α-cristobalite SiO2(101) with 4.9 single silanols per nm², band of the O-C stretch of CH3 bonded to O (mixed with the bend of OH bonded to Hf and Si; the lower in wavenumber of 2 such; one mode per cell) at the reacting site after the step O-Hf(OMe)3* + H2S → O-Hf(OMe)2(SH)* + MeOH (earlier: Hf(OMe)4 monomer binds at O-H and loses OMe as MeOH), 1.6 nm² cell by rev-vdW-DF2 (remark: the product may have lower forms) → average bond length for the stretching mode 1.425 Å